Calculated properties

bare (110) face of tungsten, (tert-butylimido)tris(dimethylamido)tantalum adsorbed on a full inhibitor layer of aniline (bound by aniline → C6H6N* + ½ H2; 2.0 per nm²), less one molecule per cell,, 1.48 nm² periodic slab model by transition-state theory on r²SCAN+rVV10 (remark: not checked against measurements; with estimated vibrations) -> Arrhenius Ea for molecular desorption at 250 °C 2.53 eV, lg(A/s⁻¹) for desorption of the undissociated molecule, T = 250 °C 23.8, log10 of the rate constant for non-dissociative desorption in s⁻¹ at 150 °C -6.4, log10 of the rate constant for non-dissociative desorption in s⁻¹ at 250 °C -0.6, log10 of the rate constant for non-dissociative desorption in s⁻¹ at 350 °C 3.3
bare (0001) face of ruthenium, methoxo(methyl)bis(methylcyclopentadienyl)hafnium adsorbed on a full inhibitor layer of aniline (bound by aniline → C6H6N* + ½ H2; 1.9 per nm²), less one molecule per cell,, 1.57 nm² periodic slab model by transition-state theory on rev-vdW-DF2//r²SCAN+rVV10 (remark: not checked against measurements; with estimated vibrations) -> Arrhenius Ea for molecular desorption at 250 °C 1.53 eV, log10 of the rate constant for non-dissociative desorption in s⁻¹ at 150 °C 3.1, log10 of the rate constant for non-dissociative desorption in s⁻¹ at 250 °C 6.6, log10 of the rate constant for non-dissociative desorption in s⁻¹ at 350 °C 9.0
clean TiN(100), MoOCl4 adsorbed, 1.16 nm² periodic slab model by transition-state theory on optB88-vdW//r²SCAN+rVV10 (remark: not checked against measurements; the adsorbed molecule has a nearly broken bond) -> Arrhenius Ea for molecular desorption at 250 °C 5.21 eV, log10 of the rate constant for non-dissociative desorption in s⁻¹ at 150 °C -43.6, log10 of the rate constant for non-dissociative desorption in s⁻¹ at 250 °C -31.7, log10 of the rate constant for non-dissociative desorption in s⁻¹ at 350 °C -23.7, log10 of the rate constant for non-dissociative desorption in s⁻¹ at 450 °C -17.9
non-crystalline SiO₂ with 4.1 surface OH groups per square nanometer, tricarbonyl(trimethylenemethane)ruthenium adsorbed on a full inhibitor layer of tris(dimethylamino)(methyl)silane (bound by SiMe(NMe2)3 + H* → SiC5H15N2* + C2H7N; 1.4 per nm²), 1.45 nm² periodic slab model by transition-state theory on optB88-vdW//r²SCAN+rVV10 (remark: not checked against measurements; one patch of a glass that a learned potential made; the slab has a lower form; with estimated vibrations) -> Arrhenius Ea for molecular desorption at 250 °C 0.73 eV, log10 of the rate constant for non-dissociative desorption in s⁻¹ at 150 °C 8.8, log10 of the rate constant for non-dissociative desorption in s⁻¹ at 250 °C 10.5, log10 of the rate constant for non-dissociative desorption in s⁻¹ at 350 °C 11.6
clean Si₀.₅Ge₀.₅(100)-p(2×2) with buckled dimers, PH3 adsorbed, 1.22 nm² periodic slab model by transition-state theory on optB88-vdW//r²SCAN+rVV10 (remark: not checked against measurements; one random arrangement of the alloy) -> Arrhenius Ea for molecular desorption at 250 °C 0.95 eV, log10 of the rate constant for non-dissociative desorption in s⁻¹ at 150 °C 4.4, log10 of the rate constant for non-dissociative desorption in s⁻¹ at 250 °C 6.6, log10 of the rate constant for non-dissociative desorption in s⁻¹ at 350 °C 8.0, log10 of the rate constant for non-dissociative desorption in s⁻¹ at 450 °C 9.0
non-crystalline Al₂O₃ with 7.2 surface OH groups per square nanometer, MoO2Cl2 adsorbed on a full inhibitor layer of pivalic acid (bound by tBuCOOH + OH* → C5H9O2* + H2O; 3.6 per nm²), less one molecule per cell,, 1.11 nm² periodic slab model by transition-state theory on ωB97M-V//r²SCAN+rVV10 (remark: not checked against measurements; one patch of a glass that a learned potential made; the slab has a lower form; with estimated vibrations) -> Arrhenius Ea for molecular desorption at 400 °C 0.97 eV, log10 of the rate constant for non-dissociative desorption in s⁻¹ at 250 °C 7.9, log10 of the rate constant for non-dissociative desorption in s⁻¹ at 400 °C 10.0, log10 of the rate constant for non-dissociative desorption in s⁻¹ at 550 °C 11.3
amorphous Si2N2O with 1.7 NH2, 3.4 OH and 3.4 NH per nm², MoO2Cl2 adsorbed on a full inhibitor layer of (dimethylamino)trimethylsilane (bound by SiMe3(NMe2) + H* → SiC3H9* + C2H7N; 2.5 per nm²), less one molecule per cell,, 1.18 nm² cell by transition-state theory on HSE06-D3(BJ)//r²SCAN+rVV10 (remark: not checked against measurements; one patch of a glass that a learned potential made; the slab has a lower form; with estimated vibrations) -> Arrhenius Ea for molecular desorption at 400 °C 1.23 eV, log10 of the rate constant for non-dissociative desorption in s⁻¹ at 250 °C 7.0, log10 of the rate constant for non-dissociative desorption in s⁻¹ at 400 °C 9.6, log10 of the rate constant for non-dissociative desorption in s⁻¹ at 550 °C 11.3
Cu2O(100) with 5.6 bridging OH per nm² (a model of copper's native oxide), tetrakis(dimethylamido)hafnium adsorbed on a full inhibitor layer of 3-hexyne (bound by hexyne + H* → C6H11*; 2.8 per nm²), less one molecule per cell,, 1.43 nm² cell by transition-state theory on r²SCAN+rVV10 (remark: not checked against measurements; with estimated vibrations) -> Arrhenius Ea for molecular desorption at 250 °C 0.73 eV, lg(A/s⁻¹) for desorption of the undissociated molecule, T = 250 °C 19.1, log10 of the rate constant for non-dissociative desorption in s⁻¹ at 150 °C 10.3, log10 of the rate constant for non-dissociative desorption in s⁻¹ at 250 °C 12.0
bare (110) face of molybdenum, bis(ethylbenzene)molybdenum adsorbed on a full inhibitor layer of pyridine (bound by pyridine → C5H4N* + ½ H2; 4.6 per nm²), less one molecule per cell,, 1.54 nm² periodic slab model by transition-state theory on r²SCAN+rVV10 (remark: not checked against measurements; a structure isn't fully relaxed; with estimated vibrations) -> Arrhenius Ea for molecular desorption at 250 °C 0.60 eV, lg(A/s⁻¹) for desorption of the undissociated molecule, T = 250 °C 18.4, log10 of the rate constant for non-dissociative desorption in s⁻¹ at 150 °C 11.3, log10 of the rate constant for non-dissociative desorption in s⁻¹ at 250 °C 12.7
a-WO₃ with 4.1 OH/nm² (W native oxide model), bis(ethylcyclopentadienyl)ruthenium adsorbed on a full inhibitor layer of trimethoxy(propyl)silane (bound by Si(nPr)(OMe)3 + H* → SiC5H13O2* + CH4O; 2.0 per nm²), 1.46 nm² periodic slab model by transition-state theory on optB88-vdW//r²SCAN+rVV10 (remark: not checked against measurements; one patch of a glass that a learned potential made; with estimated vibrations) -> Arrhenius Ea for molecular desorption at 250 °C 0.98 eV, log10 of the rate constant for non-dissociative desorption in s⁻¹ at 150 °C 6.6, log10 of the rate constant for non-dissociative desorption in s⁻¹ at 250 °C 8.8, log10 of the rate constant for non-dissociative desorption in s⁻¹ at 350 °C 10.3
non-crystalline Ta₂O₅ with 4.7 surface OH groups per square nanometer, (1-ethyl-1,4-cyclohexadiene)(ethylbenzene)ruthenium adsorbed, 1.27 nm² periodic slab model by transition-state theory on HSE06-D3(BJ)//r²SCAN+rVV10 (remark: not checked against measurements; one patch of a glass that a learned potential made; the slab has a lower form) -> Arrhenius Ea for molecular desorption at 250 °C 1.58 eV, log10 of the rate constant for non-dissociative desorption in s⁻¹ at 150 °C -0.3, log10 of the rate constant for non-dissociative desorption in s⁻¹ at 250 °C 3.3, log10 of the rate constant for non-dissociative desorption in s⁻¹ at 350 °C 5.8, log10 of the rate constant for non-dissociative desorption in s⁻¹ at 450 °C 7.5
(OH + H)/Si(100)-(2×1) (1 OH and 1 H per dimer, all OH on the same side of the row), bis(ethylcyclopentadienyl)ruthenium adsorbed on a full inhibitor layer of (dimethylamino)trimethylsilane (bound by SiMe3(NMe2) + H* → SiC3H9* + C2H7N; 3.4 per nm²), 1.18 nm² periodic slab model by transition-state theory on ωB97M-V//r²SCAN+rVV10 (remark: not checked against measurements; crowded by its periodic images; with estimated vibrations) -> Arrhenius Ea for molecular desorption at 250 °C 0.66 eV, log10 of the rate constant for non-dissociative desorption in s⁻¹ at 150 °C 10.4, log10 of the rate constant for non-dissociative desorption in s⁻¹ at 250 °C 11.9, log10 of the rate constant for non-dissociative desorption in s⁻¹ at 350 °C 12.9
amorphous Si₃N₄ with 4.3×10¹⁴ cm⁻² NH₂ and 4.3×10¹⁴ cm⁻² NH, dicarbonyl(methylcyclopentadienyl)(nitrosyl)molybdenum adsorbed, 1.16 nm² periodic slab model by transition-state theory on HSE06-D3(BJ)//r²SCAN+rVV10 (remark: not checked against measurements; one patch of a glass that a learned potential made; the slab has a lower form) -> Arrhenius Ea for molecular desorption at 250 °C 0.90 eV, log10 of the rate constant for non-dissociative desorption in s⁻¹ at 150 °C 7.4, log10 of the rate constant for non-dissociative desorption in s⁻¹ at 250 °C 9.4, log10 of the rate constant for non-dissociative desorption in s⁻¹ at 350 °C 10.8, log10 of the rate constant for non-dissociative desorption in s⁻¹ at 450 °C 11.8
non-crystalline HfO₂ with 6.7 surface OH groups per square nanometer, tetrakis(dimethylamido)hafnium adsorbed on a full inhibitor layer of (dimethylamino)trimethylsilane (bound by SiMe3(NMe2) + H* → SiC3H9* + C2H7N; 2.5 per nm²), 1.19 nm² periodic slab model by transition-state theory on r²SCAN+rVV10 (remark: not checked against measurements; one patch of a glass that a learned potential made; with estimated vibrations) -> Arrhenius Ea for molecular desorption at 250 °C 0.83 eV, lg(A/s⁻¹) for desorption of the undissociated molecule, T = 250 °C 19.1, log10 of the rate constant for non-dissociative desorption in s⁻¹ at 150 °C 9.2, log10 of the rate constant for non-dissociative desorption in s⁻¹ at 250 °C 11.1, log10 of the rate constant for non-dissociative desorption in s⁻¹ at 350 °C 12.4
bare Cu(111), tricarbonyl(2,3-dimethylbutadiene)ruthenium adsorbed on a full inhibitor layer of pyridine (bound by pyridine → C5H4N* + ½ H2; 4.7 per nm²), less one molecule per cell,, 1.48 nm² cell by transition-state theory on optB88-vdW//r²SCAN+rVV10 (remark: not checked against measurements; with estimated vibrations) -> Arrhenius Ea for molecular desorption at 250 °C 0.97 eV, log10 of the rate constant for non-dissociative desorption in s⁻¹ at 150 °C 6.8, log10 of the rate constant for non-dissociative desorption in s⁻¹ at 250 °C 9.1, log10 of the rate constant for non-dissociative desorption in s⁻¹ at 350 °C 10.6
bare C54-TiSi2(001), aniline adsorbed, 1.57 nm² cell by transition-state theory on rev-vdW-DF2//r²SCAN+rVV10 (remark: not checked against measurements; includes a rearrangement of the surface; the slab has a lower form) -> Arrhenius Ea for molecular desorption at 250 °C 1.42 eV, log10 of the rate constant for non-dissociative desorption in s⁻¹ at 150 °C 0.9, log10 of the rate constant for non-dissociative desorption in s⁻¹ at 250 °C 4.1, log10 of the rate constant for non-dissociative desorption in s⁻¹ at 350 °C 6.3, log10 of the rate constant for non-dissociative desorption in s⁻¹ at 450 °C 7.9
hydroxylated m-ZrO₂(-111) surface (4.5 bridging OH/nm²), bis(ethylcyclopentadienyl)ruthenium adsorbed on a full inhibitor layer of acetic acid (bound by AcOH + OH* → C2H3O2* + H2O; 4.5 per nm²), less one molecule per cell,, 1.33 nm² periodic slab model by transition-state theory on rev-vdW-DF2//r²SCAN+rVV10 (remark: not checked against measurements; with estimated vibrations) -> Arrhenius Ea for molecular desorption at 250 °C 0.79 eV, log10 of the rate constant for non-dissociative desorption in s⁻¹ at 150 °C 8.8, log10 of the rate constant for non-dissociative desorption in s⁻¹ at 250 °C 10.6, log10 of the rate constant for non-dissociative desorption in s⁻¹ at 350 °C 11.8